## Mg2HgZn3S6 (P3m1)
GGA-PBEsol results
elastic Debye temperature θD: 284.1 K

## Rb2TeCl4I2 (I4/m)
GGA-PBEsol results
elastic Debye temperature θD: 109.2 K